Calculated properties

Be3CuS4 (space group P-43m) by r2SCAN meta-GGA -> computed bandgap energy 0.00 eV
ordered Ba₀.₇₅Sr₀.₂₅, (001) thin film, ~14 Å slab cut parallel to {110} of the cubic parent structure, with Ca occupying the outermost Ba sites by DFT (PBEsol) -> computed bandgap energy 0.00 eV